clean Ir(111), surface Ir atom (bonded to 9 Ir, and to Al of the adsorbate; level with the adsorbate-free surface's top heavy atom; one of 2 alike) beside the adsorbed product of the step AlCl3 → AlCl2* + Cl*, surface coverage 0.98 nm⁻² by r2SCAN ΔSCF on r2SCAN+rVV10 geometries (remark: its lab check passed, but had no case like this; the product may have lower forms) → Ir 4f7/2 core-level binding energy (CLBE, Fermi-level reference, aligned to one measured peak) 60.30 eV, Ir 4f7/2 relative binding energy (substrate line set to zero) -0.51 eV, initial-state Ir 4f7/2 chemical shift referenced to the substrate signal -0.61 eV, screening component of the substrate-referenced iridium 4f7/2 binding-energy shift 0.10 eV